Calculated properties

compound, space group, measured, theory, isotropic shear modulus [GPa], isotropic Young's modulus [GPa], elastic constant C11 [GPa], elastic constant C12 [GPa], elastic constant C13 [GPa], elastic constant C33 [GPa]
B2 nickel monoaluminide, "Pm3̄m, No. 221", "shear modulus 71.5 GPa (B2, 298 K), Young's modulus 206 GPa (B2), C11 212 GPa (B2, single crystal, 298 K), C12 143 GPa (B2, single crystal, 298 K)", r2SCAN meta-GGA, 84.9, 220, 236, 151, 151, 236